r2SCAN run on silicon, substitutional B atom next to a substitutional Sb atom (B_{Si}–Sb_{Si}), charge 0, C3v symmetry, local vibrational mode: the 2nd highest of 2 (remark: less sure, as it changed much in a smaller cell) finished: KE(defect B)/KE(mode) = 0.72, fraction of the mode's kinetic energy on a Si atom 2.08 Å from the defect's B atom (largest fraction among 3 such atoms) = 0.06, squared amplitude of the normalized mass-weighted eigenvector on a Si atom 2.08 Å from the defect B, 2nd largest of 3 such values = 0.06, mode KE fraction on one Si at 2.08 Å from defect B (3rd highest of 3 values) = 0.06, vibration angle of the defect's B atom from a ⟨111⟩ direction = 0 °
r2SCAN run on rutile titanium dioxide, missing O atom next to H in an interstitial position (V_{O}–H_{i}), charge +1, C2v symmetry, local vibrational mode: the 2nd highest of 2 (remark: the perfect host has unstable modes in r2SCAN; the H fills the vacancy) finished: KE(defect H)/KE(mode) = 0.89, vibration angle of the defect's H atom with respect to the c-axis = 0 °
r2SCAN run on alpha-quartz SiO2 (space group P3221), C on Si's site next to interstitial K, charge +1, C1 symmetry, local vibrational mode: the 3rd highest of 4, in a phonon gap (remark: may depend on the cell's size and k-points) finished: mode kinetic energy fraction on O at 1.36 Å from the defect C atom (higher value of 2 such neighbors) = 0.29, KE(defect C)/KE(mode) = 0.21, mode kinetic energy fraction on O at 1.43 Å from the defect C atom (higher value of 2 such neighbors) = 0.16, mode kinetic energy fraction on the larger contributor of 2 nearby Si atoms = 0.10, fraction of the mode's kinetic energy on a nearby Si atom (smaller contribution of 2 such atoms) = 0.07, KE(O)/KE(mode) for O at 1.36 Å from defect C (lower ratio of 2 such atoms) = 0.05
r2SCAN run on zircon-type hafnium silicate, Si antisite on the Hf site next to a missing O atom (Si_{Hf}–V_{O}), charge +2, Cs symmetry, local vibrational mode: the 5th highest of 5, mostly of atoms other than the defect's Si, in a phonon gap (remark: may lie within the host's longitudinal optical band) finished: kinetic energy distribution (KED) fraction for the 3rd most contributing of 3 O atoms located 1.89 Å from the defect Si = 0.03